monoclinic lithium protactinium molybdenum oxide (LiPaMoO<sub>4</sub>) in No. 12
functional: r2SCAN+U
E_above_hull: 236 meV atom⁻¹
volumetric mass density: 7.37 g/cm3
formation energy E<sub>f</sub> calculated with spin–orbit coupling (SOC): -2.734 eV per atom